Task: estimate the PBE0-D3(BJ)/SMD//B3LYP-D4 result for the aqueous cleavage of the Ge-Ge bond of Ge(GeH3)2F-GeH3 (a cluster model of germanium) by water (3 further explicit waters, in pure water, direct path with no adduct) (remark: this method missed its lab check; a lower path may exist; ωB97M-V's barriers for Ge and SiGe are far above those from measured etch rates).
Answer: Gibbs energy barrier at 25 °C (largest rise from the reactants or any minimum reached first) 149.4 kJ/mol and log10 of the Eyring rate per bond in s⁻¹ (25 °C, in pure water) -13.4

Task: estimate the ωB97M-V//r2SCAN+rVV10 result for the reaction HfCl4 → HfCl3* + Cl* (dissociative adsorption) on clean GaAs(110) (in-plane supercell area 1.35 nm²) (remark: r2SCAN+rVV10 missed its lab check on barriers).
Answer: activation barrier (from the adsorbed state) 0.47 eV, transition-state energy (relative to the separated reactants) -0.81 eV, reverse barrier (from an intermediate) 0.35 eV and overall barrier (largest rise from any state to a later one) 0.47 eV

Q: What does DFT (PBEsol) give for the band of the antisymmetric C-H stretch of CH3 bonded to C (6 modes per cell) at the reacting site after the step AsH2C(CH3)3(g) → AsHC(CH3)3* + H* (at two bonded surface atoms (bare Al and bare As)) on clean AlAs(110) (1.4 nm² per periodic cell) (remark: not checked against measurements; the product may have lower forms; rough, from few k-points)?
A: The infrared intensity (per cell, summed over both in-plane directions) is 84 km/mol.

Task: estimate the HSE06 (partly with r2SCAN force constants) + T-matrix and Boltzmann transport result for boron-site beryllium in zinc-blende boron monophosphide (q = -1, n_def = 1 × 10²⁰ cm⁻³, no scattering by free carriers) (remark: the same calculation in r2SCAN missed its lab check on dopants that give free carriers).
Answer: lattice thermal conductivity at 200 K 642 W/(m K), lattice thermal conductivity at 400 K 269 W/(m K) and lattice thermal conductivity at 600 K 175 W/(m K)

Q: What does DFT (PBEsol) give for Ta–Si vacancy pair in tetragonal ditantalum silicide [I4/mcm] (remark: not checked against measurements)?
A: The binding energy (positive if they attract) (Si vacancy and Ta vacancy) is 0.10 eV.

Q: What does r2SCAN meta-GGA give for gallium-site beryllium in β-gallium sesquioxide [C2/m] (4i Wyckoff site, 4 O neighbours, mean distance 1.85 Å)?
A: The unpaired electrons (charge +1) is 0.0, the unpaired electrons (charge 0) is 1 and the unpaired electrons (charge -1) is 0.0.

Q: What does r2SCAN+rVV10 on rescaled rev-vdW-DF2 geometries give for the B_Ni defect 0.5 Å beneath the Ni/Si-terminated (111) surface of NiSi (unit cell with b < a < c, B leaves the site during geometry optimization) (remark: the same calculation in rev-vdW-DF2 missed its lab check on pure metals)?
A: The substitution energy (B taken from gaseous BH3 minus 3/2 H2, Ni returned to ferromagnetic solid Ni) is 0.83 eV and the segregation energy (from the like site 4.0 Å deep, negative if this site is favored) is -0.80 eV.

Task: estimate the r2SCAN meta-GGA result for rhombohedral aluminum(III) oxide [R-3c] (corundum phase, under uniaxial tensile stress in the [2-1-10] direction) (remark: past the first instability in r2SCAN).
Answer: transverse strain (perpendicular to the load and to [01-10], at 15% tensile strain) -1.6 %, transverse strain (perpendicular to the load and to [01-10], at 17.5% tensile strain) -1.6 % and transverse strain (perpendicular to the load and to [01-10], at 20% tensile strain) -1.5 %

Q: What does ωB97X-D3(BJ) give for gaseous TiCl3(NMe2)⁻ (doublet, anion of: trichloro(dimethylamido)titanium)?
A: The zero-point energy is 2.311 eV.

Task: estimate the transition-state theory on rev-vdW-DF2 on r2SCAN+rVV10 geometries result for one Ar atom in organosilicate glass (SiCOH) with CH2 as a quarter of its bridges (modelled as Si32C16O48H32) (remark: not checked against measurements; the glass is a bond-switching model; may hold only below about 10^5 Pa; uncertain by an order of magnitude or more; a real film may be far more permeable).
Answer: log10 of the permeability in mol/(m s Pa) (dilute gas, 25 °C, median over 5 cells) -27.6

Q: What does scalar-relativistic r2SCAN give for an isolated pair of neutral Sr and Xe atoms (lowest electronic state found, relative to the separate atoms) (remark: not checked against measurements)?
A: The interaction energy (0.8 Å apart) is 624.3 eV, the interaction energy (0.9 Å apart) is 402.0 eV, the interaction energy (1 Å apart) is 272.1 eV, the interaction energy (1.1 Å apart) is 190.4 eV, the interaction energy (1.2 Å apart) is 135.3 eV and the interaction energy (1.3 Å apart) is 97.14 eV.

Q: What does harmonic transition-state theory on r2SCAN+rVV10//rev-vdW-DF2 give for the reaction Ni(acac)* → Ni* + acac* on Si-terminated NiSi2(111) (acac: acetylacetonate) (remark: the same calculation in rev-vdW-DF2 missed its lab check on barriers; the barrier may be far too high, as the path may not begin at the reactant's lowest pose; an earlier saddle may be higher)?
A: The log10 of the forward rate constant in s⁻¹ (200 °C) is 5.9, the log10 of the forward rate constant in s⁻¹ (300 °C) is 7.4, the log10 of the forward rate constant in s⁻¹ (400 °C) is 8.5 and the log10 of the backward rate constant in s⁻¹ (300 °C, per site at unit coverages) is 7.4.

Q: What does r2SCAN meta-GGA give for self-diffusion of Au along the fcc Au Σ5 (310)[001] symmetric tilt grain boundary (remark: this method missed its lab check)?
A: The migration barrier of the Au vacancy (along [001]) is 0.26 eV, the migration barrier of the Au self-interstitial (along [001]) is 0.25 eV and the migration barrier of the Au self-interstitial (along [1-30]) is 0.25 eV.

Q: What does HSE06 hybrid DFT give for tetragonal AgPd5P [P4/mmm] (r²SCAN geometry)?
A: The ballistic conductance per area (across the (001) plane) is 0.577 ×10¹⁵ S/m², the ballistic conductance per area (across the (100) plane) is 0.521 ×10¹⁵ S/m², the ballistic conductance per area (across the (110) plane) is 0.563 ×10¹⁵ S/m², the ballistic conductance per area (across the (101) plane) is 0.548 ×10¹⁵ S/m² and the ballistic conductance per area (across the (111) plane) is 0.561 ×10¹⁵ S/m².

Task: estimate the r2SCAN meta-GGA result for Ru at an Cu site in a-Cu50Zr50 (averaged over sites) (remark: this method missed its lab check; a learned potential made the glass; some hops end in hardly any well; only 1 site gave a value; sites were chosen for an easy hop of the host's atom).
Answer: activation energy of the vacancy hop relative to Cu's own (barrier difference less binding) -0.16 eV

Task: estimate the r2SCAN+rVV10 result for tetragonal (P42/nmc) Hf0.5Zr0.5O2 with Y on 3.12% of the cation sites and H on 1.56% of the anion sites (stress-free, one quasi-random Zr16Hf15YO63H cell) (remark: not checked against measurements).
Answer: shortest edge of the pseudocubic cell 5.071 Å, middle edge of the pseudocubic cell 5.072 Å and longest edge of the pseudocubic cell 5.190 Å

Task: estimate the r2SCAN meta-GGA result for tetragonal tungsten silicide [I4/mmm] (C11b structure, (001)[110] shear, all other stress components relaxed).
Answer: strain energy (at 1.4% shear strain) 1.8 meV/atom, strain energy (at 3.5% shear strain) 11.3 meV/atom, strain energy (at 7% shear strain) 44.9 meV/atom, strain energy (at 10.5% shear strain) 99.2 meV/atom, strain energy (at 14% shear strain) 171.8 meV/atom and strain energy (at 17.5% shear strain) 260.0 meV/atom

Q: What does PBE0-D3(BJ)//ωB97X-D3(BJ) give for the reaction AsO(OH)2(g) → AsO(OH)(g) + OH(g) (remark: not checked against measurements)?
A: The bond dissociation energy at 0 K is 1.63 eV.

Task: estimate the r2SCAN meta-GGA result for Sc substituting for Al at the coincidence interface of Al3Sc(111) with Ru(0001) (one antisite atom per 0.87 nm², matched at 3:13 surface cells, rotated by 16.1°, Ru strained by 2.7% and 2.7%) (remark: not checked against measurements; an idealized interface, with no sites tried inside the Ru; the conductor would break within itself first).
Answer: free-surface segregation energy from a substitutional site in bulk Al3Sc (negative if bound) (antisite atom on the Ru fracture surface) -0.88 eV

Q: What does HSE06 hybrid DFT give for interstitial Si in zinc-blende SiGe [F-43m] (an ordered alloy, charge +1, spin 1/2, about C1 symmetry, nucleus: Si with 3 Ge at 2.35 to 2.49 Å and 1 Si at 2.41 Å, with the most spin) (remark: this charge is never the stable one; sensitive to the k-mesh; rough, as it's sensitive to the k-mesh; the isotropic part lacks core polarization)?
A: The principal ²⁹Si hyperfine value (smallest in size) is -47.9 MHz, the principal ²⁹Si hyperfine value (middle in size) is -50.6 MHz and the principal ²⁹Si hyperfine value (largest in size) is -179 MHz.

Q: What does RPA+rSE@PBEsol//r2SCAN+rVV10 give for H2S adsorbed at a hydroxylated wurtzite ZnO(0001) surface bearing 5.6 OH in bridging sites per nm² (undissociated, 0.92 molecules/nm²) (remark: not checked against measurements; probably bound too strongly, as single excitations are large; the slab has an unscreened polarization field; at best metastable, as a reacted form is lower in r2SCAN+rVV10; a bond of the surface opens)?
A: The adsorption energy (negative if bound) is -0.41 eV.

Task: estimate the r2SCAN meta-GGA result for an In atom (bonded to 4 O; 3.52 Å from the defect) at an O vacancy (charge 0; the missing O was bonded to 2 In, 1 Ga and 1 Zn; nearest metals Zn at 1.8 Å, In at 1.9 Å, In at 2.7 Å, Ga at 3.3 Å and Ga at 3.5 Å) in InGaZnO4 (amorphous, quench rate = 270 K/ps) (remark: not checked against measurements; a learned potential made the glass; includes a lasting rearrangement of the glass; with the core hole its sign may differ).
Answer: initial-state In 1s binding-energy shift (relative to its element's mean in the defect-free film) -0.03 eV and initial-state In 1s binding-energy shift (relative to the same atom without the defect) -0.08 eV

Task: estimate the r2SCAN+rVV10 result for polar orthorhombic (Pca21) ZrO2 with Lu on 6.25% of the cation sites and compensating vacancies on 1.56% of the O sites ((001) film, biaxial strain ε = +2%, one quasi-random cation arrangement in a Zr30Lu2O63 cell).
Answer: mean Born effective charge of Lu 3.87 e, mean Born effective charge of Zr 5.34 e and mean Born effective charge of O -2.66 e

Q: What does DFT (PBEsol) give for polar orthorhombic (Pca21) HfO2 with Al on 3.12% of the cation sites, Sc on 3.12% of the cation sites and compensating vacancies on 1.56% of the O sites (stress-free, one quasi-random Hf30AlScO63 cell, uniform polarization reversal with the polar and spacer layers swapping roles) (remark: the same calculation in r2SCAN+rVV10 missed its lab check; another path to the same state is lower; real films switch at far lower fields)?
A: The intrinsic coercive field from the path's steepest slope (forward) is 15.8 MV/cm and the intrinsic coercive field from the path's steepest slope (backward) is 12.9 MV/cm.